With diffusion Monte Carlo on cohesion (with LDA's fixed nodes, against r2SCAN), we obtain for MgBe2P2 (P-3m1) a diffusion Monte Carlo correction to the cohesive energy of -0.24 eV/atom.
With r2SCAN meta-GGA, we obtain for KNa2Zn3P3 (P63/mmc) an E_f of -0.57 eV/atom.
Calculations on CaBeAs2 (Imm2) with HSE06 hybrid DFT yield a calculated smallest direct band-gap energy E_g,dir of 0.61 eV.
Calculations on Sr7V2H2O9 (Immm) with r2SCAN meta-GGA yield a crystal density of 4.99 g/cm3, an energy relative to the most stable decomposition products of 17 meV atom⁻¹ and a cohesion energy of 5.23 eV/atom.